| Formula | Symmetry | System | Method | Remark | Result |
|---|---|---|---|---|---|
| a-In-Ga-O (cation ratio In:Ga = 2:1) | - | O atom (neighbours Ga at 1.91 Å (which has 4 O), Ga at 1.92 Å (4 O), In at 2.24 Å (6 O), In at 2.26 Å (6 O)), defect-free, quenched sample 1, 1 eV broadening, energy scale calibrated to ZnO's measured peak | LAK with a full core hole on r²SCAN geometries | not checked against measurements; a learned potential made the glass | peak cross-section of the O K-edge absorption (1st of 2 peaks) 1.34 Mb; peak cross-section of the O K-edge absorption (2nd of 2 peaks) 0.41 Mb |
| a-In-Ga-O (cation ratio In:Ga = 1:2) | - | O atom (bonded to 3 Ga; 2.85 Å from the defect) at an O vacancy holding one H (charge +1; as H on metal; the missing O was bonded to 1 In and 2 Ga; nearest metals Ga at 1.7 Å, In at 2.2 Å, Ga at 2.4 Å, In at 3.2 Å and Ga at 3.6 Å) | DFT-r2SCAN | such values missed their lab check; a learned potential made the glass | quadrupole coupling C_Q of ¹⁷O 4.52 MHz; field-gradient asymmetry η 0.71 |
| clean AlN(10-10) | - | C atom (bonded to H and 2 C, and to Al of the surface; C-C 1.41 to 1.48 Å, C-surface Al 2.14 Å) of adsorbed Pt(MeCp)Me3 (with a ligand detached from its metal), coverage 1.08 per nm² | PBEsol ΔSCF on r²SCAN+rVV10 geometries | not checked against measurements; partly dissociated, with a bond stretched by over 18% | core-level C 1s binding-energy shift (relative to C bonded to H, 2 C and Pt in gaseous Pt(MeCp)Me3, 1.41, 1.43 and 2.33 Å from its heavy neighbours) -1.15 eV |
| aqueous-phase Ge–Ge cleavage reaction of Ge(OH)2F-GeH3 (a cluster model for Ge) with HF | - | 3 further explicit waters, etchant at 1 mol/L, associative path | ωB97M-V/SMD//B3LYP-D4 | this method missed its lab check; ωB97M-V's barriers for Ge and SiGe are far above those from measured etch rates | gas-phase electronic part of the Gibbs energy barrier at 25 °C 123.0 kJ/mol; continuum solvation part of the Gibbs energy barrier at 25 °C -1.6 kJ/mol; zero-point part of the Gibbs energy barrier at 25 °C 3.2 kJ/mol; thermal enthalpy part of the Gibbs energy barrier at 25 °C -0.9 kJ/mol; entropic (-TΔS) part of the Gibbs energy barrier at 25 °C 51.6 kJ/mol |
| gas-phase ligand-exchange reaction TiH2Cl2 + AlH3 → TiH3Cl + AlH2Cl | - | - | collision-limit rate theory on r²SCAN-D4//ωB97X-D3(BJ) | not checked against measurements; no saddle was found, and the real rate may be far lower; the pair may be trapped as a complex | log10 of an upper bound on the rate constant in cm³ molecule⁻¹ s⁻¹ (100 °C, high-pressure limit) -16.1; log10 of an upper bound on the rate constant in cm³ molecule⁻¹ s⁻¹ (200 °C, high-pressure limit) -14.5; log10 of an upper bound on the rate constant in cm³ molecule⁻¹ s⁻¹ (300 °C, high-pressure limit) -13.5; log10 of an upper bound on the rate constant in cm³ molecule⁻¹ s⁻¹ (400 °C, high-pressure limit) -12.7 |
| diamond (C) | - | Nb substitutional (NbC), charge +1, Nb relaxed off the site | r²SCAN + T-matrix | not checked against measurements | lowest resonant phonon-scattering frequency (sharp or broad, from the scattering phase shifts) 7.0 THz |
| m-ZrO2 | - | Zr-site Al next to Zr-site Al (AlZr–AlZr), charge -1, spin 1/2, about C1 symmetry, nucleus: Zr with 7 O at 2.09 to 2.25 Å, 3.42 Å from the atom with the most spin | DD-PBE0 on HSE06 geometries | this charge is never the stable one; the sign means little, as η is near 1 | quadrupole coupling eQVzz/h of ⁹¹Zr 24.3 MHz |
| amorphous phase of In-Ga-Zn-O with 1:3:6 cation stoichiometry | - | O atom (bonded to 1 Ga and 2 Zn; 2.13 Å from the defect) at an O vacancy (charge +2; the missing O was bonded to 2 Ga and 2 Zn; nearest metals Zn at 2.1 Å, Ga at 2.5 Å, Zn at 2.5 Å, Ga at 3.3 Å and Ga at 3.3 Å) | DFT-r2SCAN | not checked against measurements; a learned potential made the glass; includes a lasting rearrangement of the glass; without the cell's charged background, about 0.2 eV higher per unit of positive charge; with the core hole its sign may differ | initial-state O 1s binding-energy shift (relative to its element's mean in the defect-free film) -0.04 eV; initial-state O 1s binding-energy shift (relative to the same atom without the defect) 0.36 eV |
| hydrogenated amorphous silicon, with 10% H (modelled as H12Si108) | - | reaction Si-Si + HBr → Si-Br + H-Si of one molecule with one Si-Si bond, mean over 3 typical bonds | rev-vdW-DF2 on r²SCAN+rVV10 geometries | the same calculation in r2SCAN+rVV10 missed its lab check on reaction energies; a learned potential made the glass; some cells of the glass have a lower form; many such bonds gave no path; at some sites the attacked bond doesn't fully break | reaction energy (from the free gas and the empty glass, negative if favourable) 1.36 eV |
| an O vacancy with added N near the interface of SiO2 on GaN(1-100) | - | 0.7 Å into the amorphous SiO2 from interface 1 | DFT-r2SCAN | one site in one model; includes a wider rearrangement of the stack; not checked against measurements | binding energy (positive if bound) relative to a free N atom (charge 0 before and after) 4.52 eV; binding energy (positive if bound) relative to a free N atom (Fermi level at the VBM of GaN) 3.86 eV; binding energy (positive if bound) relative to a free N atom (Fermi level at mid-gap of GaN) 4.59 eV; binding energy (positive if bound) relative to a free N atom (Fermi level at the CBM of GaN) 5.77 eV |
| RuAl (CsCl structure) Σ3 (111)[1-10] STGB containing Al substituted for Ru | - | 1.62 solute atoms per nm² | RPBE | not checked against measurements | segregation energy from the same sort of site in bulk RuAl (negative if bound) (most stable site) -0.44 eV |
| clean Cu(100) | - | N atom (in NH2; bonded to 2 H, and to 2 Cu of the surface) of the adsorbed product of the step NH3 → NH2* + H* (NH3 dissociates at a bond to H), coverage 0.99 per nm² | RPBE ΔSCF on r²SCAN+rVV10 geometries | the product may have lower forms | core-level N 1s binding energy (from the Fermi level, calibrated to one measured line) 397.61 eV |
| 4H-SiC | P63mc | N on C's site next to Ti on Si's site, 4H polytype, charge 0, spin 1/2, on the hexagonal site of C and the quasi-cubic site of Si, about Cs symmetry, nucleus: N with 3 Si at 1.83 Å and 1 Ti at 2.11 Å, part of the defect, 2.11 Å from the atom with the most spin | r²SCAN on HSE06 geometries | - | quadrupole coupling eQVzz/h of ¹⁴N -1.88 MHz; net spin on the atom (in its Voronoi cell) 0.031 electrons |
| (K,Nb)-substituted perovskite CaTiO3 with 4 K_Ca and 4 Nb_Ti in a 8-f.u. cell | - | one quasi-random cell, stress-free, space group P1, pseudocubic axes a ≤ b ≤ c | DFT (LDA) | not checked against measurements | lattice constant a 3.861 Å; lattice constant b 3.862 Å; lattice constant c 3.877 Å; volume per formula unit 57.81 Å³ |
| amorphous organosilicate dielectric (SiCOH) with a CH2 bridge fraction of 0.25 (model composition Si32C16O48H32) | - | reaction Si-C + H2S → Si-SH + H-C of one molecule with one Si-C bond, at one 1.86 Å bond picked as typical, with the attacked Si bonded to 2 O and 2 C, and the leaving C to 2 H and 2 Si at angles of 107°, 110° and 115° to the bond | r²SCAN+rVV10 | the glass is a bond-switching model | zero-point correction to the energy of the molecule beside the bond before it reacts (relative to the free gas and the empty glass) 0.06 eV; zero-point correction to the transition-state energy (relative to the free gas and the empty glass) 0.03 eV; zero-point correction to the reaction energy (from the free gas and the empty glass) 0.18 eV |
| gaseous GaH3(thf) | - | name: trihydrido(tetrahydrofuran)gallium | G0W0@ωB97X-D3(BJ)//ωB97X-D3(BJ) | not checked against measurements | binding energy of occupied level 8 (counted from the highest, with levels of like energy grouped) 15.5 eV; binding energy of occupied level 9 (counted from the highest, with levels of like energy grouped) 16.5 eV; binding energy of occupied level 10 (counted from the highest, with levels of like energy grouped) 17.8 eV; binding energy of occupied level 11 (counted from the highest, with levels of like energy grouped) 18.0 eV; binding energy of occupied level 12 (counted from the highest, with levels of like energy grouped) 20.5 eV; binding energy of occupied level 13 (counted from the highest, with levels of like energy grouped) 20.8 eV |
| Ti(NMe2)4 adsorbed on bare θ-TaN(0001), ending in Ta | - | coverage 1.12 per nm², intact | r²SCAN+rVV10 | the program warned about an electronic state; the surface is metastable, as it has a lower form; at best metastable, as a reacted form is lower in r2SCAN+rVV10 | shortest bond from adsorbate N to surface Ta 2.27 Å; largest change in Ti-N bond length on adsorption 0.188 Å; largest change in C-N bond length on adsorption 0.021 Å; largest change in C-H bond length on adsorption 0.021 Å |
| interstitial C near the interface of SiO2 on 4H-SiC(1-100) | - | 1.0 Å into the amorphous SiO2 from interface 2, bonded to 1 C + 3 Si at charge +2, bonded to 1 C + 2 Si at charge -2 | DFT-r2SCAN | one site in one model; includes a wider rearrangement of the stack; the defect moves or rebonds away from this site; not converged with the cell's size; its depth differs with its charge; the same calculation in HSE06 missed its lab check | effective correlation energy U (charge +1) -0.32 eV; effective correlation energy U (charge -1) -0.28 eV |
| (2×1) Si(001) with H termination everywhere else | - | band of the antisymmetric Si-C stretch of C bonded to four Si (mixed with the rock of SiH2 bonded to C and Cl; the higher in wavenumber of 2 such; one mode per cell) at the reacting site after the step SiH2Cl2(g) → SiH2Cl* + Cl* (at the two atoms of one dimer (bare Si and bare C)), 2.4 nm² cell | rev-vdW-DF2 | the product may have lower forms | mean length of the stretching bonds 1.994 Å |
| polar o-HfO2 with 12.5% of the cations replaced by Ti | - | (001) film at -2% biaxial strain, one quasi-random Hf28Ti4O64 cell, lowest unconstrained path found for polarization reversal in 32 formula units | r²SCAN+rVV10 | - | volume per cation site (at the transition state) 31.78 Å³; calculated band gap (at the transition state) 3.38 eV |
| (Sr, Hf) co-substituted perovskite BaTiO3 (4 Sr on Ba sites and 4 Hf on Ti sites per 8 formula units) | - | one quasi-random cell, stress-free, space group P1, pseudocubic axes a ≤ b ≤ c | PBEsol on r²SCAN+rVV10 geometries | not checked against measurements | mean Born effective charge of Ti along a 6.04 e; mean Born effective charge of Ti along b 5.87 e; mean Born effective charge of Ti along c 5.88 e; mean Born effective charge of Hf along a 6.18 e; mean Born effective charge of Hf along b 6.15 e; mean Born effective charge of Hf along c 6.19 e |
| monoclinic HfO2 | P21/c | Zr on Hf's site next to interstitial N, charge 0, spin 1/2, about C1 symmetry, nucleus: O with 3 Hf at 2.15 to 2.24 Å and 1 Zr at 2.27 Å, 2.76 Å from the atom with the most spin | DFT-HSE06 | this charge is never the stable one | net p spin on the atom (in its PAW sphere) 0.023 electrons |
| Si0.5Ge0.5(100)-(2×1), with one H on each dimer atom | - | etch step (*Ge)2(*SiH)Ge• + Br2(g) → (*Ge)2(*SiH)GeBr + Br(g) (the dangling bond taking Br from Br2), 1.22 nm² cell | RPBE//r²SCAN+rVV10 | r2SCAN+rVV10 missed its lab check on barriers; a higher saddle may lie on the way; no saddle was found; one random arrangement of the alloy; other bonds change too; semilocal DFT tends to lower or remove radicals' barriers; the by-product is still bonded | overall barrier (largest rise from any state to a later one, desorption included) 0.58 eV |
| model of the nitrided Si(001)–SiO2 interface | - | regular Si-Si bond with added O (charge 0; 1.1 Å into the Si from the interface; nearest its centre are O at 0.2 Å, Si at 1.6 Å and Si at 1.6 Å) in a stack | PBEsol on HSE06 geometries | atoms' shifts narrowly missed their lab check; one small model of the interface | initial-state Si 2p binding-energy shift caused by the defect (one atom 4.0 Å from the defect's centre) 0.03 eV; initial-state Si 2p binding-energy shift caused by the defect (one atom 4.1 Å from the defect's centre) -0.13 eV; initial-state O 1s binding-energy shift caused by the defect (one atom 4.5 Å from the defect's centre) -0.01 eV |